Computed values

formula  symmetry  system  theory  remark  result
InTeI  C2/m  Se substituting for I, 1 in 12  HSE06+D3(BJ)  doubtful  calculated widest gap in the density of states around E_F 1.021 eV
cubic Nb₃Rh  Fm-3m  neutral rhodium-site vacancy, 32-atom cell, Nb-rich growth conditions  r2SCAN meta-GGA  -  defect formation enthalpy ΔH_f 2.73 eV
BaSr2Lu4O9  R32  -  SevenNet-l3i5 (machine-learned potential)  -  C44 42.08 GPa; highest phonon frequency at q = 0 for the cell used in the calculation 670.1 cm⁻¹; ΔH_mix relative to Ba₃Lu₄O₉ (R32) and Sr₃Lu₄O₉ (R32) -3.845 meV per atom; Hill-averaged Poisson ratio 0.285; speed of sound (longitudinal, polycrystalline) 4.986 km s⁻¹; speed of sound (shear waves, polycrystal) 2.733 km s⁻¹
Nb2CSe2  -  N substituting for C in a sheet, 1 in 9  r2SCAN meta-GGA  -  work function Φ 5.16 eV
hexagonal Nb₄SnC₂P(11-20) surface  P-6m2  8.1 Å thin film  SevenNet-l3i5 (machine-learned potential)  -  specific surface energy 1.79 J m⁻²
tetragonal Ca₂MgCu₄  I4/mcm  -  r2SCAN meta-GGA  -  volume 20.5 A^3/atom
monoclinic CdPSe₂S  C2/m  2D form, number of layers: 1  r2SCAN+D3(BJ)  -  ionization potential 6.03 eV
rhombohedral Au₂SnSb(11-20) surface  R3m  4.1 Å thin film  HISS+SOC  doubtful: it includes the strain energy of another functional's geometry  specific surface energy 0.46 J m⁻²